{"compound": "Hf5Mn4Ru", "space_group": "P4/mmm", "system": "(110) slab, 6.7 Å thick", "method": "DFT-r2SCAN", "γ_surf [J m⁻²]": 1.81}
{"compound": "BaGa2LaPd2", "space_group": "P-3m1", "system": "(11-20) slab, 6.8 Å thick", "method": "DFT-HSE06", "remark": "doubtful: it includes the strain energy of another functional's geometry", "γ_surf [J m⁻²]": 0.82}
{"compound": "FeCoSb4", "space_group": "P2/m", "system": "(110) surface, 11.2 Å film", "method": "HSEsol", "remark": "doubtful: it includes the strain energy of another functional's geometry", "γ_surf [J m⁻²]": 0.85}
{"compound": "AuAg5Zn6", "space_group": "C2/m", "system": "(100) surface, 20.3 Å film", "method": "DFT-HSE06", "remark": "doubtful: it includes the strain energy of another functional's geometry", "γ_surf [J m⁻²]": 0.88}
{"compound": "Rh2Co3", "space_group": "R-3m", "system": "(10-11) surface, 11.2 Å film", "method": "DFT-PBEsol", "γ_surf [J m⁻²]": 2.62}
{"compound": "Zn5SeTe4", "space_group": "I-4m2", "system": "(100) surface, 6.4 Å film", "method": "vdW-DF2", "remark": "doubtful: it includes the strain energy of another functional's geometry", "γ_surf [J m⁻²]": 0.30}
{"compound": "LaPd2Sn2", "space_group": "C2/m", "system": "(010) slab, 10.2 Å thick", "method": "DFT-HSE06", "remark": "doubtful: it includes the strain energy of another functional's geometry", "γ_surf [J m⁻²]": 1.17}
{"compound": "AgRu5Sc6", "space_group": "Immm", "system": "(001) slab, 6.7 Å thick", "method": "DFT-r2SCAN", "γ_surf [J m⁻²]": 2.20}
{"compound": "AgBiSr", "space_group": "Pnma", "system": "(010) slab, 9.9 Å thick", "method": "DFT-PBEsol", "γ_surf [J m⁻²]": 0.68}
{"compound": "BaCu2Mg", "space_group": "P6_3/mmc", "system": "(10-10) slab, 7.8 Å thick", "method": "DFT-PBEsol", "γ_surf [J m⁻²]": 0.99}
{"compound": "AuH2Li", "space_group": "R-3m", "system": "(11-20) slab, 7.8 Å thick", "method": "DFT-r2SCAN", "γ_surf [J m⁻²]": 0.39}
{"compound": "Hf6NiSe2", "space_group": "P-62m", "system": "(10-10) surface, 12.7 Å film", "method": "DFT-HSE06", "remark": "doubtful: it includes the strain energy of another functional's geometry", "γ_surf [J m⁻²]": 1.31}
{"compound": "GeIrY2", "space_group": "P2_1/m", "system": "(100) slab, 10.7 Å thick", "method": "PET-OMAD-S (machine-learned potential)", "γ_surf [J m⁻²]": 1.12}
{"compound": "CeNi2P2", "space_group": "I4/mmm", "system": "(100) slab, 7.8 Å thick", "method": "PET-OMat-S (machine-learned potential)", "γ_surf [J m⁻²]": 1.28}
{"compound": "Ga2SSi", "space_group": "I-42d", "system": "(110) slab, 5.9 Å thick", "method": "PBEsol+D3(BJ)", "remark": "doubtful: it includes the strain energy of another functional's geometry", "γ_surf [J m⁻²]": 0.98}
{"compound": "Cr8Rh", "space_group": "I4/mmm", "system": "(101) slab, 10.8 Å thick", "method": "PET-OMat-S (machine-learned potential)", "γ_surf [J m⁻²]": 2.91}